Computed values

| crystal | case | theory | remark | CTL (+1/0) referenced to the VBM of single-layer WS2 [eV] | CTL (+1/-1) referenced to the VBM of single-layer WS2 [eV] |
|---|---|---|---|---|---|
| interstitial hydrogen close to the interface of a-HfO2 on 1L WS2 | 0.4 Å into the monolayer WS2 from interface 2, bonded to 1 O at charge +1, bonded to 1 Hf at charge -1 | r2SCAN+rVV10 | one site in one model; one charge is only metastable; the same calculation in HSE06 missed its lab check | 3.74 | 2.18 |